{"formula": "W₈Al₃C", "sg": "P422", "xc": "DFT (r2SCAN)", "average volume per atom [Å³/atom]": 14}
{"formula": "ordered CaIn₀.₅Ga₀.₅N", "sg": "P4mm", "case": "at 6 GPa", "xc": "PET-OMat-S (machine-learned potential)", "average volume per atom [Å³/atom]": 16}
{"formula": "MgFeF₆", "sg": "R-3", "case": "+0.8% biaxial strain in the (0001) plane", "xc": "r2SCAN+rVV10", "average volume per atom [Å³/atom]": 12}
{"formula": "La₂GaAl₂Ge", "sg": "P-6m2", "case": "-0.5% biaxial strain in the (0001) plane", "xc": "rev-vdW-DF2", "average volume per atom [Å³/atom]": 24}